Within r2SCAN on r2SCAN+rVV10 geometries, a surface W atom (bonded to H and 10 W; level with the adsorbate-free surface's top heavy atom; one of 2 alike) beside the adsorbed product of the step BH3 → BH2* + H* on adsorbate-free W(110) (θ = 0.88 nm⁻²) (remark: the product may have lower forms) is found to have a Bader charge of W (ground state) of 0.12 e, a Bader charge of W (with the core hole, counting its charge) of -0.46 e and a range of the initial-state W 4f7/2 shifts over the like atoms (highest less lowest) of 0.06 eV.